When an O atom (in C3H7AlO; bonded to C and Al; accepting an H bond from O) of the adsorbed product of the step O-AlMe(OiPr)* + H → O-Al(OiPr)* + CH4 (earlier: AlMe2(OiPr) monomer binds at O-H and loses Me as CH4) on α-cristobalite SiO2(101) surface with 4.9 single silanol groups per nm² (adsorption density 0.61 nm⁻²) is calculated with r2SCAN+rVV10 (remark: the product may have lower forms), the oxygen–carbon bond length is 1.44 Å, the oxygen–aluminum bond length is 1.74 Å, the H···A hydrogen-bond length (accepted from O) is 1.62 Å and the vertical distance above the highest heavy atom of the adsorbate-free surface is 1.2 Å.